1. the third transition state in the aqueous cleavage of the B-N bond of B(NH2)2-NHB(NH2)2 (a cluster model of boron nitride) by water, 3 further explicit waters, in pure water, associative path; at this point: H transfer: ωB97M-V/SMD//B3LYP-D4 WBI(B–N_leaving) 0.61, IAO partial charge of the central B 0.80 e, leaving-nitrogen IAO charge -0.71 e